{"compound": "CaBe2CS", "space_group": "P3m1", "system": "+1.2% biaxial strain in the (0001) plane", "method": "SevenNet-l3i5 (machine-learned potential)", "lowest Γ-point phonon frequency excluding acoustic modes (imaginary reported as negative) [1/cm]": 163.1}
{"compound": "γ-indium(II) selenide", "system": "-2% uniaxial strain along [0001]", "method": "LDA", "lowest Γ-point phonon frequency excluding acoustic modes (imaginary reported as negative) [1/cm]": 40.01}
{"compound": "Zr3Sn3N8", "space_group": "P-6", "method": "PBE", "lowest Γ-point phonon frequency excluding acoustic modes (imaginary reported as negative) [1/cm]": 56.11}
{"compound": "intermetallic Na3Hg", "space_group": "Fm-3m", "system": "at 3 GPa", "method": "PBEsol", "lowest Γ-point phonon frequency excluding acoustic modes (imaginary reported as negative) [1/cm]": 92.43}
{"compound": "lanthanum silver oxide (LaAgO2)", "space_group": "R-3m", "system": "at 2.5 GPa", "method": "PBEsol", "lowest Γ-point phonon frequency excluding acoustic modes (imaginary reported as negative) [1/cm]": 86.33, "mean electronic dielectric constant ε_∞": 4.990, "mean long-wavelength refractive index": 2.234, "optical anisotropy Δn (n_e − n_o)": -0.088}
{"compound": "nickel disilicide (NiSi2)", "space_group": "Fm-3m", "system": "-2% uniaxial strain along [001]", "method": "PBEsol", "lowest Γ-point phonon frequency excluding acoustic modes (imaginary reported as negative) [1/cm]": 310.0}
{"compound": "tetragonal lead(II) titanate", "space_group": "P4mm", "method": "PET-MAD-S 1.6 (machine-learned potential)", "lowest Γ-point phonon frequency excluding acoustic modes (imaginary reported as negative) [1/cm]": 94.26}
{"compound": "MoP", "space_group": "P-6m2", "method": "PBEsol", "lowest Γ-point phonon frequency excluding acoustic modes (imaginary reported as negative) [1/cm]": 410.0}
{"compound": "scheelite strontium tungsten oxide", "system": "at 8 GPa", "method": "r2SCAN", "lowest Γ-point phonon frequency excluding acoustic modes (imaginary reported as negative) [1/cm]": 69.55}
{"compound": "high quartz (silicon(IV) oxide)", "system": "+4.5% biaxial strain in the (0001) plane, other dimensions held", "method": "rigid-ion Morse (force field)", "lowest Γ-point phonon frequency excluding acoustic modes (imaginary reported as negative) [1/cm]": 128.3}
{"compound": "RbH2PO3Te", "space_group": "Cm", "method": "MACE-MPA-0 (machine-learned potential)", "lowest Γ-point phonon frequency excluding acoustic modes (imaginary reported as negative) [1/cm]": 52.28}
{"compound": "hafnium niobium vanadium silicide (HfNbVSi6)", "space_group": "P2", "method": "SevenNet-l3i5 (machine-learned potential)", "lowest Γ-point phonon frequency excluding acoustic modes (imaginary reported as negative) [1/cm]": 93.78}